First-principles data

Q: What does HSE06 hybrid DFT give for GdSiO (C2/m) (+2% uniaxial strain along [11-20])?
A: The calculated band-gap energy is 0.9 eV.

Q: What does r2SCAN meta-GGA give for Mn5Mg2STe6 (R3m) (remark: not the ground state)?
A: The magnetic moment is 1.8 μ_B/atom.

Task: estimate the DFT (PBEsol) result for Al3In2As2Sb3 (R3m).
Answer: atomic volume 29 Å^3/atom

Q: What does DFT (PBEsol) give for WAlInO6 (P-31c)?
A: The min. optical phonon freq. at Γ (imag. as negative) is 101.7 cm^-1, the ε∞ (isotropic average) is 5.086, the direction-averaged n(0) is 2.255 and the signed birefringence (nε − nω) is -0.116.